r²SCAN predicts that Hf2S (P6_3/mmc) (remark: doubtful) has a density of states within about 0.2 eV of the Fermi level of 0.423 states/eV per atom.
r²SCAN gives NiAs-type PtSn (P63/mmc) a density of states within about 0.2 eV of the Fermi level of 0.349 states/eV per atom and a mean Fermi velocity of 10.19 10⁵ m/s.
r2SCAN+SOC predicts that Lu2NBi (P4/nmm) (on the lattice of La2NBi) has a density of states within about 0.2 eV of the Fermi level of 0.071 states/eV per atom.
OFR2 gives GeSc2STe3 (R3m) a density of states within about 0.2 eV of the Fermi level of 0.255 states/eV per atom.
GGA-PBEsol predicts that MgFeO2 (P4/mmm) has a density of states within about 0.2 eV of the Fermi level of 0.570 states/eV per atom, a mean Fermi velocity of 2.305 10⁵ m/s, a spin polarisation near the Fermi level of -85.19 %, a shear modulus (Hill average) of 82.34 GPa, a Young's modulus (Hill average) of 213.0 GPa and an elastic constant C11 of 282.4 GPa.
HSE12s predicts that NiCuSn4 (P4/mmm) (+3.6% shear strain between [110] and [001]) has a density of states within about 0.2 eV of the Fermi level of 0.350 states/eV per atom and a shear stress of 0.710 GPa.
GGA-PBEsol gives Sn5SiC2 (R3m) a density of states within about 0.2 eV of the Fermi level of 0.226 states/eV per atom.
MS2 predicts that YPt6B2 (P6/mmm) has a density of states within about 0.2 eV of the Fermi level of 0.288 states/eV per atom.